DFT results

At the HSE06 ΔSCF on r2SCAN+rVV10 geometries level, an N atom (bonded to C and N) of intact adsorbed 1,2,4-triazole on non-crystalline SiO₂ carrying 4.1 fluorine atoms per nm² of surface (surface concentration Γ = 0.69 nm⁻²) (remark: not checked against measurements; one small patch, and a learned potential made the glass; the surface is metastable, as it has a lower form) shows a core-level N 1s binding-energy shift (relative to N bonded to C and N in gaseous triazole) of 0.94 eV.

At the PBEsol ΔSCF on r2SCAN+rVV10 geometries level, an N atom (in CH6AlN2; bonded to 2 H and N; accepting an H bond from N) of the adsorbed product of the step N-AlMe2* + N2H4 → N-AlMe(NHNH2)* + CH4 (earlier: AlMe3 monomer binds at N-H and loses Me as CH4) on AlN(10-10), with one NH2 on each top Al and one H on each top N (coverage 1.08 per nm²) (remark: not checked against measurements; the product may have lower forms) shows a N 1s binding energy shift relative to N bonded to 2 H and N in gas-phase N₂H₄ of -1.91 eV.

According to r2SCAN ΔSCF on r2SCAN+rVV10 geometries, an N atom (bonded to 3 H, and to Hf of the surface; donating an H bond to O) of intact adsorbed NH3 on aminated monoclinic HfO₂(001) (bridging NH₂: 3.8 nm⁻², bridging OH: 3.8 nm⁻²) (surface concentration Γ = 0.95 nm⁻²) (remark: not checked against measurements; the surface is metastable, as it has a lower form) has a XPS chemical shift of N 1s vs. N bonded to 3 H in NH₃(g) of -0.49 eV, an initial-state component of the N 1s binding energy shift with respect to N coordinated by 3 H atoms in gaseous NH₃ of 1.46 eV and a N 1s final-state shift (screening part only) vs. N bonded to 3 H in NH₃(g) of -1.95 eV.